First-principles data

r²SCAN run on CaMg₃Al₈ in #156, neutral Al vacancy (site 4 of 4), simulation box of 36 atoms finished: density of states within about 0.4 eV of the Fermi level = 0.419 states/eV per atom
r²SCAN run on Mg₄RhGa in #140, Cd-for-Ga substitution, 1/4 substitution finished: lattice constant a = 6.521 Å, lattice constant c = 10.97 Å, mean distance from the doped site to its 10 nearest neighbours = 2.863 Å, change in volume per atom = 1.679 %
PBEsol run on Ta₂NbP₃, (10-10)-oriented film, approximately 10 Å in thickness, {11-20}-oriented in the parent hexagonal frame, tungsten in place of the outermost tantalum finished: work function = 4.42 eV
HSEsol run on Cr₂Pd₂C(10-11) in #166, 7.2-Å-thick slab finished: theoretical band gap = 0.00 eV
r²SCAN run on Ba₅Ga₅Sn in #187, neutral Ba self-interstitial, 33-atom supercell, referenced to the pure elements finished: formation energy = 2.18 eV
HSE06 run on HfNbMn₂(110) in #123, 8.7-Å-thick slab finished: theoretical band gap = 0.00 eV
PBEsol run on Fe2NiZnN in P4/mmm, Mn substituting for Ni, 25% Mn (remark: doubtful: the cell isn't fully relaxed) finished: density of states within about 0.4 eV of the Fermi level = 0.893 states/eV per atom, spin polarisation near the Fermi level = -19.57 %, net spin moment of the cell = 13.67 μB, largest spin moment on one atom = 1.566 μB
M06-2X run on InSb₂O₄Br in #123, neutral Sb antisite on the In site, simulation box of 32 atoms finished: theoretical widest gap near the Fermi level = 4.322 eV, theoretical gap between filled and empty levels = 4.322 eV
r2SCAN+D4 run on CaF₂(311) in #225, 4.9-Å-thick slab finished: surface energy = 1.23 J/m²; vs measured: CaF2 (fluorite, Fm-3m): surface energy 0.45 J/m² (controlled cleavage)
PBEsol run on IrCo₇Ni₂(100) in #12, 6.2-Å-thick slab finished: magnetic moment = 1.40 μB per atom
PBEsol run on Ca2Ag in P-62m finished: bulk modulus = 32 GPa
r²SCAN run on Pt₂BiTe₃ in #164, In-for-Bi substitution, 1/6 substitution finished: substitution energy = -0.43 eV
HSE06 run on TeAsCl, neutral Te vacancy in a sheet, simulation box of 36 atoms (remark: doubtful) finished: ionization energy = 6.55 eV
r²SCAN run on Pb₂SnSeTe₂(11-20) in #156, 4.4-Å-thick slab finished: surface energy = 0.19 J/m²
PBEsol run on Cr2NiB2 in Immm, Co substituting for Ni, 1 in 7 finished: density of states within about 0.4 eV of the Fermi level = 0.648 states/eV per atom
rev-vdW-DF2 run on Ag2GeS3 in Cc, (010) surface, 6.0 Å film (remark: doubtful: it includes the strain energy of another functional's geometry) finished: surface energy = 0.49 J/m²
PBEsol run on FeSn, (10-11)-oriented film, t ≈ 8 Å, outermost Sn atoms replaced with In finished: density of states within about 0.2 eV of the Fermi level = 0.997 states/eV per atom, spin polarisation near the Fermi level = -28.10 %, largest spin moment on one atom = 2.378 μB
r2SCAN+SOC run on Zr₂N₂Te(11-20) in #194, 3.7-Å-thick slab finished: ionization energy = 5.59 eV
AM05 run on Ge₅Sb₃ in #221 finished: formation energy = 0.16 eV per atom
HSE06 run on HfZr₂N(11-20) in #166, 9.6-Å-thick slab finished: work function = 3.05 eV
PBEsol run on Sc3CoZn2 in P4/mmm, (110) surface, 6.8 Å film (remark: doubtful) finished: largest spin moment on one atom = 0.000 μB
AM05 run on Ti4Ta3NbC8 in C2/m finished: density of states within about 0.4 eV of the Fermi level = 0.306 states/eV per atom
r2SCAN+SOC run on MgPt3 in Pm-3m, (111) surface, 4.5 Å film finished: work function = 4.85 eV
PBEsol run on Mg₁₄NiSn in #187, neutral Ni antisite on the Mg site (next to 10 Mg, 1 Ni and 1 Sn), simulation box of 32 atoms finished: density of states within about 0.4 eV of the Fermi level = 0.394 states/eV per atom